La₂AuN (Pnma) was studied in r²SCAN+rVV10, where its N 2p electron count per atom (filled states) equals 3.8 and its centre of gravity of the occupied N 2p states with respect to the Fermi energy equals -2.86 eV.